GGA-PBEsol gives t-HfO2:La (P42/nmc) with 12.5% La on the cation sublattice and 3.12% charge-compensating V_O on the O sublattice (on a (111) polar-phase template at +2% epitaxial strain, in its own energetically favored orientation, one Hf28La4O62 quasirandom configuration) (remark: the same calculation in r2SCAN+rVV10 missed its lab check; the tetragonal cell is distorted, and is tetragonal only on average) a mean strain-clamped static permittivity, electronic plus ionic of 27.6, a static permittivity normal to the film at fixed strain, with its fourfold axis at about 55° to the film's normal of 26.7, a lowest principal static κ at fixed strain of 25.8, an ε2^S (static, ε1^S ≤ ε2^S ≤ ε3^S, principal values) of 26.7 and a largest principal low-frequency dielectric constant, clamped (fixed strain) of 30.2.